First-principles data

ScRh2Ge (space group P4/mmm, no. 123); r²SCAN; mean imaginary part of the interband dielectric function from 800 to 2500 nm 27
Hf5ZrRu6 (space group Cmmm); r²SCAN; mean imaginary part of the interband dielectric function from 800 to 2500 nm 26
Ti2W2Rh (space group I4/mmm); r²SCAN; mean imaginary part of the interband dielectric function from 800 to 2500 nm 47
PaHSeCl (space group R3m, no. 160); r²SCAN+rVV10; mean imaginary part of the interband dielectric function from 800 to 2500 nm 2.5
ScMn2B4 (space group Immm, no. 71); r²SCAN; mean imaginary part of the interband dielectric function from 800 to 2500 nm 25
CaCr4C4 (space group I4/m, no. 87); r²SCAN; mean imaginary part of the interband dielectric function from 800 to 2500 nm 31
Ta4W3 (space group R-3m); r²SCAN; mean imaginary part of the interband dielectric function from 800 to 2500 nm 17
Zr2Ni3Si (space group P6_3/mmc, no. 194); r²SCAN; mean imaginary part of the interband dielectric function from 800 to 2500 nm 48
Rh2Ir3 (space group I4/mmm, no. 139); r²SCAN; mean imaginary part of the interband dielectric function from 800 to 2500 nm 61
NiPt3 (space group Pmm2, no. 25); r²SCAN; mean imaginary part of the interband dielectric function from 800 to 2500 nm 62
CaMg2Sn2 (space group I4/mmm, no. 139); r²SCAN; mean imaginary part of the interband dielectric function from 800 to 2500 nm 9.9
Sc4GeSe2S (space group P2/m, no. 10); r²SCAN; mean imaginary part of the interband dielectric function from 800 to 2500 nm 8.7